Within r2SCAN meta-GGA, Sc2HfZr (space group Pmm2) is found to have an interband contribution to ε_2 at 3 eV of 12 and an interband contribution to ε_2 at 5 eV of 5.6.